Simulation summary

compound & space group & case & method & refractive index at 1550 nm, if that lies below the direct gap & birefringence at 1550 nm, if that lies below the direct gap \\
\hline
Mg2Sn2AsP3 & C2 & gap: own, wavelength: 1550, thickness: 500 & r2SCAN with independent particles and r2SCANh's gap, at 1550 nm & 2.89 & 0.042 \\